Task: estimate the PET-OMAD-S (machine-learned potential) result for BaRu2BGe2 (P4/mmm).
Answer: lowest q = 0 optical phonon frequency ν_opt (minus sign if imaginary) 97.35 1/cm

Q: What does DFT (PBEsol) give for WVSi2 (P4mm)?
A: The lowest q = 0 optical phonon frequency ν_opt (minus sign if imaginary) is 185.7 1/cm, the phonon-limited in-plane resistivity ρab at 300 K is 18.51 uOhm cm, the 300 K lattice-scattering resistivity along c is 85.13 uOhm cm, the e-ph coupling constant is 0.346 and the electron mean free path at 300 K is 6.758 nm.